Simulation summary

Co3 Ni1 Ti2 (#166), substitutional Mo impurity at the Ti site (Mo_Ti), 1 in 8
functional: HSE12
remark: doubtful: the cells may be in different spin or electronic states, so their differences needn't come from the stated change
density of states within about 0.4 eV of the Fermi level: 0.367 states/eV per atom

Br1 Eu2 H3 (#164)
functional: SevenNet-l3i5+D3(BJ) (machine-learned potential)
volume: 16.4 Å³ per atom

As1 Se3 Ti3 (#176), (0001) face, 7.0 Å film
functional: PBEsol
surface energy: 1.09 J/m²

Ca1 P1 S3 (#148), sheet, 1 layer
functional: HSE06+BSE
binding energy of the lowest direct exciton: 1.274 eV
energy of the lowest bright exciton: 3.079 eV

Mo1 Ta4 (#166)
functional: PBEsol+DMFT
largest lasting moment of a d shell in the paramagnet: 0.000 μB
largest instantaneous moment of a d shell: 1.719 μB
mass enhancement of the quasiparticles: 1.014

Cu2 Sc3 (#123)
functional: r2SCAN
energy of formation: -0.21 eV per atom

Cr1 F8 Mn2 Sr1 (#65), (100) face, 7.0 Å film
functional: AM05
remark: not the ground state
electron affinity: 3.10 eV

As2 Eu1 Mn2 (#164), neutral Eu vacancy (V_Eu), 30-atom cell, from the pure elements
functional: PBEsol
defect formation energy: 3.75 eV